First-principles data

BaPdAgZn (R3m), (11-20) surface, 6.7 Å film
functional: rev-vdW-DF2
remark: doubtful: it includes the strain energy of another functional's geometry
E<sub>surf</sub>: 0.80 J m⁻²

1T-silicon ditelluride, point defect Pb<sub>Si</sub>, 1 in 9
functional: rev-vdW-DF2
substitution energy E<sub>sub</sub>: 0.27 eV

ordered CuBS<sub>1.5</sub>Se<sub>0.5</sub> (C2), point defect Pd<sub>Cu</sub>, 1 in 8
functional: LDA
remark: doubtful
total magnetic moment per cell: 0.001 μ_B
largest local magnetic moment (spin contribution): 0.000 μ_B

Zr2Si (I4/mmm)
functional: r2SCAN
ΔE<sub>f</sub>: -0.74 eV per atom
lab value: Zr2Si (CuAl2 type, I4/mcm): formation enthalpy -50 kcal/mol, or -0.723 eV/atom (298 K)